[r²SCAN] LaThBe2Si2 (P-3m1): heat of formation = -0.65 eV/atom
[HSE] Cs2LiBiF6 (Fm-3m): magnetization M = 0.00 μ_B/atom
[r²SCAN] Zn(SeCN)2 (P4_12_12): ion-clamped dielectric constant = 3.03, min. optical phonon freq. (Γ point) = -9 1/cm, highest optical phonon frequency for q → 0 including the nonanalytic term = 2211 1/cm
[PBEsol with the coupling to phonons] CaCuH (Cmcm): electronic specific heat coefficient γ = 2.28 mJ/(mol K²)
[HSE] GaSbO4 (Pmn21): volume per atom = 12.3 Å³ per atom
[r²SCAN] NiPtZn2 (I4/mmm): heat of formation = -0.46 eV/atom
[r²SCAN] Ac2Ge3O9 (I23) (remark: without LO-TO splitting): ω_max(Γ) = 706 1/cm
[r2SCAN+rVV10] CsCoTi2O6 (Immm): magnetization M = 0.00 μ_B/atom
[r2SCAN+rVV10] Ni2TaTe2 (C2/m): largest principal plasma frequency = 3.67 eV, mean in-plane plasma energy ħω_p = 3.06 eV
[GGA-PBEsol] Ti4CdInC2 (P-6m2): electron-phonon resistivity at 300 K = 15.8 μΩ-cm
[r²SCAN] Na2TiOBr4 (Imm2): low-frequency dielectric constant = 7.7
[r2SCAN+rVV10] La3Si2I2 (Immm): volume per atom = 32.2 Å³ per atom
[r2SCAN+rVV10] MgIn2SnP4 (I-42m): volume per atom = 25.1 Å³ per atom
[GGA-PBEsol] tetragonal LiYO2 (I4_1/amd): heat of formation = -2.98 eV/atom
[r2SCAN+rVV10] Ti3Mo3Al2 (R32): mass per unit volume = 6.47 g/cm3, E_hull (compound itself excluded from the hull) = 57 meV per atom, cohesion energy = 5.31 eV/atom, DOS at the Fermi level = 0.94 per eV per atom
[r²SCAN] BaPt2Cd4 (P4_2/mnm): heat of formation = -0.55 eV/atom